Simulation summary

SCAN run on CdZn5O6 [R3], v_Zn^0 (site 3 of 3), 24-atom cell, chemical potentials of the pure elements (remark: doubtful: it includes the strain energy of another functional's geometry) finished: formation energy E_f = 5.98 eV